Computed values

We ran r2SCAN meta-GGA on AgPd3B in No. 38 and found that its imaginary part of the dielectric constant due to interband transitions at 3 eV is 8.9 and its imaginary part of the dielectric constant due to interband transitions at 5 eV is 5.9.
When NbWMo2 in Immm is calculated with r2SCAN meta-GGA, the imaginary part of the dielectric constant due to interband transitions at 0.5 eV is 42, the imaginary part of the dielectric constant due to interband transitions at 0.75 eV is 28, the imaginary part of the dielectric constant due to interband transitions at 1 eV is 33, the imaginary part of the dielectric constant due to interband transitions at 1.25 eV is 35, the imaginary part of the dielectric constant due to interband transitions at 1.5 eV is 33 and the imaginary part of the dielectric constant due to interband transitions at 2 eV is 27.
When AlRuSc2 in No. 123 is calculated with r2SCAN meta-GGA, the imaginary part of the dielectric constant due to interband transitions at 0.5 eV is 27, the imaginary part of the dielectric constant due to interband transitions at 0.75 eV is 21, the imaginary part of the dielectric constant due to interband transitions at 1 eV is 11, the imaginary part of the dielectric constant due to interband transitions at 1.25 eV is 22, the imaginary part of the dielectric constant due to interband transitions at 1.5 eV is 26 and the imaginary part of the dielectric constant due to interband transitions at 2 eV is 19.
We ran r2SCAN meta-GGA on Mo5P4 in I4/m and found that its imaginary part of the dielectric constant due to interband transitions at 3 eV is 21 and its imaginary part of the dielectric constant due to interband transitions at 5 eV is 14.
When Al16Pd7Ti6 in No. 225 is calculated with r2SCAN meta-GGA, the imaginary part of the dielectric constant due to interband transitions at 0.5 eV is 43, the imaginary part of the dielectric constant due to interband transitions at 0.75 eV is 31, the imaginary part of the dielectric constant due to interband transitions at 1 eV is 33, the imaginary part of the dielectric constant due to interband transitions at 1.25 eV is 29, the imaginary part of the dielectric constant due to interband transitions at 1.5 eV is 27 and the imaginary part of the dielectric constant due to interband transitions at 2 eV is 25.
We ran r2SCAN meta-GGA on InMgTm in No. 189 and found that its imaginary part of the dielectric constant due to interband transitions at 3 eV is 13 and its imaginary part of the dielectric constant due to interband transitions at 5 eV is 7.1.
We ran r2SCAN meta-GGA on Hf3CP in No. 63 and found that its imaginary part of the dielectric constant due to interband transitions at 0.5 eV is 33, its imaginary part of the dielectric constant due to interband transitions at 0.75 eV is 31, its imaginary part of the dielectric constant due to interband transitions at 1 eV is 28, its imaginary part of the dielectric constant due to interband transitions at 1.25 eV is 28, its imaginary part of the dielectric constant due to interband transitions at 1.5 eV is 26 and its imaginary part of the dielectric constant due to interband transitions at 2 eV is 19.
We ran r2SCAN meta-GGA on perovskite-type Rh3LaB and found that its imaginary part of the dielectric constant due to interband transitions at 3 eV is 14 and its imaginary part of the dielectric constant due to interband transitions at 5 eV is 13.
When Y2RhSi3 in P6/mmm is calculated with r2SCAN meta-GGA, the imaginary part of the dielectric constant due to interband transitions at 3 eV is 13 and the imaginary part of the dielectric constant due to interband transitions at 5 eV is 8.8.
When AuPtMg2 in No. 123 is calculated with r2SCAN meta-GGA, the imaginary part of the dielectric constant due to interband transitions at 3 eV is 5.7 and the imaginary part of the dielectric constant due to interband transitions at 5 eV is 3.4.
When LaIrZn3 in Cmcm is calculated with r2SCAN meta-GGA, the imaginary part of the dielectric constant due to interband transitions at 3 eV is 14 and the imaginary part of the dielectric constant due to interband transitions at 5 eV is 6.2.
We ran r2SCAN meta-GGA on InPt2SrGe in No. 129 and found that its imaginary part of the dielectric constant due to interband transitions at 0.5 eV is 69, its imaginary part of the dielectric constant due to interband transitions at 0.75 eV is 45, its imaginary part of the dielectric constant due to interband transitions at 1 eV is 31, its imaginary part of the dielectric constant due to interband transitions at 1.25 eV is 18, its imaginary part of the dielectric constant due to interband transitions at 1.5 eV is 16 and its imaginary part of the dielectric constant due to interband transitions at 2 eV is 9.6.
We ran r2SCAN meta-GGA on Zn8AuPt3 in No. 139 and found that its imaginary part of the dielectric constant due to interband transitions at 3 eV is 7.2 and its imaginary part of the dielectric constant due to interband transitions at 5 eV is 4.1.
When Pd5MnP in No. 123 is calculated with r2SCAN meta-GGA, the imaginary part of the dielectric constant due to interband transitions at 0.5 eV is 19, the imaginary part of the dielectric constant due to interband transitions at 0.75 eV is 24, the imaginary part of the dielectric constant due to interband transitions at 1 eV is 27, the imaginary part of the dielectric constant due to interband transitions at 1.25 eV is 29, the imaginary part of the dielectric constant due to interband transitions at 1.5 eV is 28 and the imaginary part of the dielectric constant due to interband transitions at 2 eV is 26.
We ran r2SCAN meta-GGA on In3Mg4 in No. 71 and found that its imaginary part of the dielectric constant due to interband transitions at 3 eV is 5.9 and its imaginary part of the dielectric constant due to interband transitions at 5 eV is 1.2.
We ran r2SCAN meta-GGA on sudburyite (PdSb) in P63/mmc and found that its imaginary part of the dielectric constant due to interband transitions at 0.5 eV is 47, its imaginary part of the dielectric constant due to interband transitions at 0.75 eV is 44, its imaginary part of the dielectric constant due to interband transitions at 1 eV is 33, its imaginary part of the dielectric constant due to interband transitions at 1.25 eV is 30, its imaginary part of the dielectric constant due to interband transitions at 1.5 eV is 26 and its imaginary part of the dielectric constant due to interband transitions at 2 eV is 15.
When TiAgB in R-3m is calculated with r2SCAN meta-GGA, the imaginary part of the dielectric constant due to interband transitions at 3 eV is 12 and the imaginary part of the dielectric constant due to interband transitions at 5 eV is 7.6.
When Rh3Pr2Si in No. 166 is calculated with r2SCAN meta-GGA, the imaginary part of the dielectric constant due to interband transitions at 0.5 eV is 34, the imaginary part of the dielectric constant due to interband transitions at 0.75 eV is 48, the imaginary part of the dielectric constant due to interband transitions at 1 eV is 33, the imaginary part of the dielectric constant due to interband transitions at 1.25 eV is 32, the imaginary part of the dielectric constant due to interband transitions at 1.5 eV is 31 and the imaginary part of the dielectric constant due to interband transitions at 2 eV is 25.
When Rh3DyB2 in No. 191 is calculated with r2SCAN meta-GGA, the imaginary part of the dielectric constant due to interband transitions at 0.5 eV is 41, the imaginary part of the dielectric constant due to interband transitions at 0.75 eV is 40, the imaginary part of the dielectric constant due to interband transitions at 1 eV is 27, the imaginary part of the dielectric constant due to interband transitions at 1.25 eV is 26, the imaginary part of the dielectric constant due to interband transitions at 1.5 eV is 27 and the imaginary part of the dielectric constant due to interband transitions at 2 eV is 15.
We ran r2SCAN meta-GGA on Ru3Sc3AsP2 in No. 189 and found that its imaginary part of the dielectric constant due to interband transitions at 3 eV is 19 and its imaginary part of the dielectric constant due to interband transitions at 5 eV is 8.6.
We ran r2SCAN meta-GGA on ZrPd2Au6 in C2/m and found that its imaginary part of the dielectric constant due to interband transitions at 3 eV is 16 and its imaginary part of the dielectric constant due to interband transitions at 5 eV is 6.4.
We ran r2SCAN meta-GGA on Y2RuZn in P4/mmm and found that its imaginary part of the dielectric constant due to interband transitions at 0.5 eV is 46, its imaginary part of the dielectric constant due to interband transitions at 0.75 eV is 27, its imaginary part of the dielectric constant due to interband transitions at 1 eV is 18, its imaginary part of the dielectric constant due to interband transitions at 1.25 eV is 20, its imaginary part of the dielectric constant due to interband transitions at 1.5 eV is 17 and its imaginary part of the dielectric constant due to interband transitions at 2 eV is 14.
When MnZr2Ge2 in No. 127 is calculated with r2SCAN meta-GGA, the imaginary part of the dielectric constant due to interband transitions at 3 eV is 14 and the imaginary part of the dielectric constant due to interband transitions at 5 eV is 11.
When Zn3Tm in No. 62 is calculated with r2SCAN meta-GGA, the imaginary part of the dielectric constant due to interband transitions at 3 eV is 15 and the imaginary part of the dielectric constant due to interband transitions at 5 eV is 6.8.